{"formula": "Mg2BeCdS4", "sg": "R3m", "case": "substitutional Mn on the Cd site (site 1 of 2), 1/6 substitution", "xc": "r²SCAN", "substitution energy E_sub [eV]": -0.78}
{"formula": "MoAl5", "sg": "P6322", "case": "substitutional Zr on the Mo site, 1/8 substitution", "xc": "r²SCAN", "remark": "doubtful", "substitution energy E_sub [eV]": 0.46}
{"formula": "MgAu5Al", "sg": "P4/mmm", "case": "neutral vacant Au site (11-fold site), supercell of 28 atoms", "xc": "r²SCAN", "DOS near EF (about ±0.4 eV) [states/eV per atom]": 0.286}
{"formula": "Ag2HgSnSTe3", "sg": "Cm", "case": "substitutional Pb on the Sn site, 1/4 substitution", "xc": "r²SCAN", "substitution energy E_sub [eV]": 0.49}
{"formula": "Ti2IrGe2", "sg": "P4/mnc", "case": "(100) surface, 6.4 Å film", "xc": "HSE03", "calculated bandgap energy [eV]": 0.00}
{"formula": "AuCoF6", "sg": "P-1", "case": "2D sheet, 3-layer", "xc": "rVV10", "largest atomic spin magnetic moment [μB]": 2.875}
{"formula": "Ba2YO3F", "sg": "P4/nmm", "case": "(100) surface, 8.7 Å film", "xc": "r²SCAN", "electron affinity [eV]": 0.72}
{"formula": "ordered Ba0.5Sr1.5SnO4", "sg": "Cm", "xc": "r²SCAN", "V/N [Å^3/atom]": 15.3}